Computed values

Task: estimate the PBEsol result for monoclinic K2TaNbO6 [Pm].
Answer: distance from potassium to the closest atom in its first coordination shell 2.752 Å and maximum distance from K to its first-shell neighbors 2.908 Å